Calculations on ScGe2TaO6 (space group No. 38) with r²SCAN yield a bulk modulus K of 107 GPa. With GGA-PBEsol, we obtain for Cs2SiCl4Br2 (space group No. 139) an electron effective mass of 0.58 m_0. With TASK, we obtain for CuInSiS4 (space group I-4) an electron effective mass of 0.37 m_0. With GGA-PBEsol, we obtain for CsNCO (space group R3m) a C33 of 26.84 GPa, a C44 of 2.56 GPa, a Poisson's ratio (Hill) of 0.394, a polycrystalline longitudinal sound velocity of 2.581 km s⁻¹, a shear sound speed (polycrystalline) of 1.080 km s⁻¹ and a θ_D from the mean sound velocity of 122.1 K. With HSE06+D3(BJ), we obtain for Ge2STeSe2 (space group No. 8) a volume per atom of 28.4 Å3/atom. Calculations on B33 NiTi (space group No. 63) with HSEsol (remark: without LO-TO splitting) yield a top zone-centre optical mode of 269 cm⁻¹. With PET-MAD-S 1.6 (machine-learned potential), we obtain for CsYW2O8 (space group No. 164) a C44 of 13.46 GPa, a Poisson's ratio (Hill) of 0.270, a polycrystalline longitudinal sound velocity of 3.109 km s⁻¹, a shear sound speed (polycrystalline) of 1.745 km s⁻¹ and a θ_D from the mean sound velocity of 208.2 K. With r2SCAN+D3(BJ), we obtain for TlGa3O4Cl4 (space group No. 42) a density ρ of 4.980 g/cc, an average nearest-neighbour interatomic distance of 2.108 angstrom, a cell parameter a of 6.787 angstrom, a unit-cell edge length b of 7.572 angstrom, a unit-cell parameter c of 16.07 angstrom and a mean nearest-neighbour (NN) distance of thallium for a coordination number of 6 of 2.354 angstrom.